Simulation summary

| Crystal | Symmetry | System | Functional | Calculated widest gap near the Fermi level [eV] | Calculated gap between filled and empty levels [eV] |
|---|---|---|---|---|---|
| Ca1 Hf2 O6 Sr1 | Imm2 | neutral hydrogen interstitial (H_i), 30-atom cell | DFT-r2SCAN | 4.807 | 0.000 |
| Al1 As5 Ga7 P3 | Cm | nitrogen substituting for phosphorus (N_P) (site 3 of 3), 1 in 6 | DFT-HSE06 | 1.075 | 1.075 |